Computed values

Calculations on Ba1 Ga1 Zn2 (space group R-3m, No. 166) with DFT (r2SCAN) yield a Ba 5d partial density of states at the Fermi level per eV per Ba atom of 1.46, a Zn 3d partial density of states at the Fermi level per eV per Zn atom of 0.011, a Ga 4s partial density of states at the Fermi level per eV per Ga atom of 0.047 and a Ga 4p partial density of states at the Fermi level per eV per Ga atom of 0.50.
With DFT (r2SCAN), we obtain for C3 Mo1 V2 W1 (space group Cm, No. 8) a V 3d partial density of states at the Fermi level per eV per V atom of 0.95, a W 5d partial density of states at the Fermi level per eV per W atom of 0.53, a Mo 4d partial density of states at the Fermi level per eV per Mo atom of 0.74 and a C 2p partial density of states at the Fermi level per eV per C atom of 0.079.
With DFT (r2SCAN), we obtain for Zr12TiIn3 (space group P4/mmm) a Zr 4d partial density of states at the Fermi level per eV per Zr atom of 0.92, a Ti 3d partial density of states at the Fermi level per eV per Ti atom of 1.14, an In 5s partial density of states at the Fermi level per eV per In atom of 0.028 and an In 5p partial density of states at the Fermi level per eV per In atom of 0.28.
With DFT (r2SCAN), we obtain for antiperovskite Mn3CuN (space group Pm-3m, No. 221) a Mn 3d partial density of states at the Fermi level per eV per Mn atom of 0.33, a Cu 3d partial density of states at the Fermi level per eV per Cu atom of 0.076 and a N 2p partial density of states at the Fermi level per eV per N atom of 0.13.
With DFT (r2SCAN), we obtain for Pd1 Pt6 Ru1 (space group P4/mmm, No. 123) a Ru 4d partial density of states at the Fermi level per eV per Ru atom of 1.44, a Pd 4d partial density of states at the Fermi level per eV per Pd atom of 1.16 and a Pt 5d partial density of states at the Fermi level per eV per Pt atom of 1.35.
Calculations on Ag1 In6 Mg5 (space group Immm, No. 71) with DFT (r2SCAN) yield an Ag 4d partial density of states at the Fermi level per eV per Ag atom of 0.056, an In 5s partial density of states at the Fermi level per eV per In atom of 0.10 and an In 5p partial density of states at the Fermi level per eV per In atom of 0.42.
Calculations on Ge1 La6 Sb2 Te3 (space group C2/m, No. 12) with r2SCAN+rVV10 yield a Te 5s partial density of states at the Fermi level per eV per Te atom of 0.002 and a Te 5p partial density of states at the Fermi level per eV per Te atom of 0.060.
With r2SCAN+rVV10, we obtain for Ba1 Bi1 Pt1 (space group C2/m, No. 12) a Ba 5d partial density of states at the Fermi level per eV per Ba atom of 0.27, a Pt 5d partial density of states at the Fermi level per eV per Pt atom of 0.45, a Bi 6s partial density of states at the Fermi level per eV per Bi atom of 0.019 and a Bi 6p partial density of states at the Fermi level per eV per Bi atom of 0.59.
With DFT (r2SCAN), we obtain for Al5 Ca3 (space group P63/mmc, No. 194) a Ca 3d partial density of states at the Fermi level per eV per Ca atom of 0.28 and an Al 3p partial density of states at the Fermi level per eV per Al atom of 0.27.
Calculations on Ir2 Sc1 Y1 (space group Fm-3m, No. 225) with DFT (r2SCAN) yield an Y 4d partial density of states at the Fermi level per eV per Y atom of 0.12, a Sc 3d partial density of states at the Fermi level per eV per Sc atom of 0.13 and an Ir 5d partial density of states at the Fermi level per eV per Ir atom of 0.43.
With DFT (r2SCAN), we obtain for RhPdPt (space group Pmmn) a Rh 4d partial density of states at the Fermi level per eV per Rh atom of 1.85, a Pd 4d partial density of states at the Fermi level per eV per Pd atom of 1.32 and a Pt 5d partial density of states at the Fermi level per eV per Pt atom of 1.35.
Calculations on Ba5Ge3F (space group I4/mcm) with DFT (r2SCAN) yield a Ba 5d partial density of states at the Fermi level per eV per Ba atom of 0.36, a Ge 4s partial density of states at the Fermi level per eV per Ge atom of 0.012, a Ge 4p partial density of states at the Fermi level per eV per Ge atom of 1.16 and a F 2p partial density of states at the Fermi level per eV per F atom of 0.016.
Calculations on Sr2Rh4Sn3Bi (space group P-4m2) with DFT (r2SCAN) yield a Sr 4d partial density of states at the Fermi level per eV per Sr atom of 0.42, a Rh 4d partial density of states at the Fermi level per eV per Rh atom of 0.60, a Sn 5s partial density of states at the Fermi level per eV per Sn atom of 0.057, a Sn 5p partial density of states at the Fermi level per eV per Sn atom of 0.43, a Bi 6s partial density of states at the Fermi level per eV per Bi atom of 0.054 and a Bi 6p partial density of states at the Fermi level per eV per Bi atom of 0.48.
With DFT (r2SCAN), we obtain for MgPdPt2B (space group P4/mmm) a Pd 4d partial density of states at the Fermi level per eV per Pd atom of 0.33, a Pt 5d partial density of states at the Fermi level per eV per Pt atom of 0.46 and a B 2p partial density of states at the Fermi level per eV per B atom of 0.43.
With DFT (r2SCAN), we obtain for Fe1 Ir6 Ti1 (space group P4/mmm, No. 123) a Ti 3d partial density of states at the Fermi level per eV per Ti atom of 0.37, a Fe 3d partial density of states at the Fermi level per eV per Fe atom of 0.48 and an Ir 5d partial density of states at the Fermi level per eV per Ir atom of 0.72.
Calculations on Al5 Ga3 La2 (space group Ibam, No. 72) with DFT (r2SCAN) yield a La 5d partial density of states at the Fermi level per eV per La atom of 0.90, a La 4f partial density of states at the Fermi level per eV per La atom of 0.18, a Ga 4s partial density of states at the Fermi level per eV per Ga atom of 0.13, a Ga 4p partial density of states at the Fermi level per eV per Ga atom of 0.25 and an Al 3p partial density of states at the Fermi level per eV per Al atom of 0.22.
With DFT (r2SCAN), we obtain for Ba4 Mg5 Sr1 (space group P4/mmm, No. 123) a Ba 5d partial density of states at the Fermi level per eV per Ba atom of 1.04 and a Sr 4d partial density of states at the Fermi level per eV per Sr atom of 0.96.
With DFT (r2SCAN), we obtain for Cr2 Cu3 Sb4 (space group P63/mmc, No. 194) a Cr 3d partial density of states at the Fermi level per eV per Cr atom of 0.72, a Cu 3d partial density of states at the Fermi level per eV per Cu atom of 0.093, a Sb 5s partial density of states at the Fermi level per eV per Sb atom of 0.055 and a Sb 5p partial density of states at the Fermi level per eV per Sb atom of 0.35.
Calculations on Co1 Hf2 Zn1 (space group P4/mmm, No. 123) with DFT (r2SCAN) yield a Hf 5d partial density of states at the Fermi level per eV per Hf atom of 1.18, a Co 3d partial density of states at the Fermi level per eV per Co atom of 0.41 and a Zn 3d partial density of states at the Fermi level per eV per Zn atom of 0.021.
With DFT (r2SCAN), we obtain for Ag1 F6 Po1 (space group Fm-3m, No. 225) an Ag 4d partial density of states at the Fermi level per eV per Ag atom of 0.63, a Po 6p partial density of states at the Fermi level per eV per Po atom of 0.025 and a F 2p partial density of states at the Fermi level per eV per F atom of 0.094.
Calculations on Al7 Au2 Mg3 (space group R-3m, No. 166) with DFT (r2SCAN) yield an Au 5d partial density of states at the Fermi level per eV per Au atom of 0.067 and an Al 3p partial density of states at the Fermi level per eV per Al atom of 0.26.
With DFT (r2SCAN), we obtain for Al8 Cr1 Rh2 (space group Immm, No. 71) a Cr 3d partial density of states at the Fermi level per eV per Cr atom of 0.59, a Rh 4d partial density of states at the Fermi level per eV per Rh atom of 0.17 and an Al 3p partial density of states at the Fermi level per eV per Al atom of 0.092.
Calculations on Nb14 Pt1 W1 (space group Cmmm, No. 65) with DFT (r2SCAN) yield a Nb 4d partial density of states at the Fermi level per eV per Nb atom of 0.83, a W 5d partial density of states at the Fermi level per eV per W atom of 0.46 and a Pt 5d partial density of states at the Fermi level per eV per Pt atom of 0.24.
Calculations on Cu3 La1 Pd2 (space group Cmmm, No. 65) with DFT (r2SCAN) yield a La 5d partial density of states at the Fermi level per eV per La atom of 0.60, a La 4f partial density of states at the Fermi level per eV per La atom of 0.060, a Pd 4d partial density of states at the Fermi level per eV per Pd atom of 0.13 and a Cu 3d partial density of states at the Fermi level per eV per Cu atom of 0.076.